First-principles data

AlTe (aluminum monotelluride) (P63/mmc) (carriers: electrons) was studied in full matrix elements in PBEsol, on HSE06's bands, where its electron mobility calculated with full electron–phonon matrix elements equals 92 cm² V⁻¹ s⁻¹. Within full matrix elements in PBEsol, on HSE06's bands, ScTeBr (Pmmn) (carriers: electrons) is found to have an electron mobility calculated with full electron–phonon matrix elements of 14 cm² V⁻¹ s⁻¹. Within full matrix elements in PBEsol, on HSE06's bands, In2GaAlP4 (I-42m) (carriers: electrons) is found to have an electron mobility calculated with full electron–phonon matrix elements of 1300 cm² V⁻¹ s⁻¹. BiMg2BaSb (P3m1) (carriers: electrons) was studied in full matrix elements in PBEsol, on HSE06's bands, where its electron mobility calculated with full electron–phonon matrix elements equals 100 cm² V⁻¹ s⁻¹. Within full matrix elements in PBEsol, on HSE06's bands, TmTlTe2 (R-3m) (carriers: electrons) is found to have an electron mobility calculated with full electron–phonon matrix elements of 52 cm² V⁻¹ s⁻¹. Within full matrix elements in PBEsol, on HSE06's bands, RbRhTe2 (R-3m) (carriers: electrons) is found to have an electron mobility calculated with full electron–phonon matrix elements of 1000 cm² V⁻¹ s⁻¹. Within full matrix elements in PBEsol, on HSE06's bands, NaB3C (Pnma) (carriers: electrons) is found to have an electron mobility calculated with full electron–phonon matrix elements of 77 cm² V⁻¹ s⁻¹. Within full matrix elements in PBEsol, on HSE06's bands, GaIrNbLi (F-43m) (carriers: electrons) is found to have an electron mobility calculated with full electron–phonon matrix elements of 550 cm² V⁻¹ s⁻¹. stishovite (SiO2) (P42/mnm) (carriers: electrons) was studied in full matrix elements in PBEsol, on HSE06's bands, where its electron mobility calculated with full electron–phonon matrix elements equals 390 cm² V⁻¹ s⁻¹. Within full matrix elements in PBEsol, on HSE06's bands, MgB4 (magnesium tetraboride) (Pnma) is found to have an electron mobility calculated with full electron–phonon matrix elements of 94 cm² V⁻¹ s⁻¹. Within full matrix elements in PBEsol, on HSE06's bands, Th3P4-type zirconium(IV) nitride is found to have an electron mobility calculated with full electron–phonon matrix elements of 450 cm² V⁻¹ s⁻¹. Sn2CdBeP4 (I-4) was studied in full matrix elements in PBEsol, on HSE06's bands, where its electron mobility calculated with full electron–phonon matrix elements equals 660 cm² V⁻¹ s⁻¹. InCd2AsS2 (Imm2) (carriers: electrons) was studied in full matrix elements in PBEsol, on HSE06's bands, where its electron mobility calculated with full electron–phonon matrix elements equals 1400 cm² V⁻¹ s⁻¹. Within full matrix elements in PBEsol, on HSE06's bands, Y4C3 (I-43d) (carriers: electrons) is found to have an electron mobility calculated with full electron–phonon matrix elements of 120 cm² V⁻¹ s⁻¹. Within full matrix elements in PBEsol, on HSE06's bands, MoSe2 (P-6m2) (carriers: electrons) is found to have an electron mobility calculated with full electron–phonon matrix elements of 250 cm² V⁻¹ s⁻¹. Within full matrix elements in PBEsol, on HSE06's bands, HoKS2 (R-3m) (carriers: electrons) is found to have an electron mobility calculated with full electron–phonon matrix elements of 46 cm² V⁻¹ s⁻¹.